Calculated properties

Formula & Symmetry & Functional & Bulk modulus K [GPa] \\
\hline
SrS₂ & I4/mcm, #140 & PET-OMAD-S (machine-learned potential) & 51 \\